Task: estimate the rev-vdW-DF2 result for CO_ads → C_ads + O_ads on Mo(110) (Br precoverage = 6.2 nm⁻²) (periodic surface cell of 1.12 square nanometres) (remark: this method missed its lab check on clean surfaces' barriers; the barrier may be too high, as the path starts above the reactants' lowest state).
Answer: activation barrier from the adsorbed reactant 1.03 eV, reverse activation barrier from the separately adsorbed products 2.52 eV and energy of the transition state less that on the clean surface, both relative to the gas 0.29 eV